Within optPBE-vdW, a (110)-oriented tetragonal SrLa5In4 surface (space group P4/mmm, No. 123) (11.0 Å thick film) is found to have a DOS near EF (about ±0.2 eV) of 1.244 states/eV per atom.
Within PBEsol, tetragonal TaRh2Al (space group P4/mmm, No. 123) is found to have a V/N of 14.3 Å³ per atom.
Ta substituting for Ti (next to 1 Ti, 12 V and 3 Zr) in ZrTi3V8 (space group P3m1) (1 in 9) was studied in r2SCAN, where its DOS near EF (about ±0.4 eV) equals 1.611 states/eV per atom.
Within r2SCAN, a V_Ru^0 center in tetragonal Nb7Ru (space group I4/mmm, No. 139) (supercell size: 32 atoms) is found to have a mean outward NN displacement Δr around the defect of -0.003 Å and a largest displacement of a host atom of 0.039 Å.
Within rVV10, a two-dimensional crystal of rhombohedral ZrTe2 (space group R-3m, No. 166) (layer number N = 1) is found to have a DOS near EF (about ±0.2 eV) of 0.324 states/eV per atom.
Ru3Pt3Ag4Cu4 (space group P-1) was studied in PBEsol, where its DOS near EF (about ±0.4 eV) equals 0.754 states/eV per atom and its mixing enthalpy with respect to C2/m Pt3Ag2Cu2 and C2/m Ru3Ag2Cu2 equals 7.144 meV/atom.
Within HSE06, In substituting for Sn in SnSi3CGe3 (space group R3m) (1 in 4) (remark: doubtful: it includes the strain energy of another functional's geometry) is found to have an energy of substitution of 0.13 eV.
monoclinic CrRu2 (space group C2/m, No. 12) was studied in r2SCAN+rVV10, where its DOS near EF (about ±0.2 eV) equals 0.947 states/eV per atom.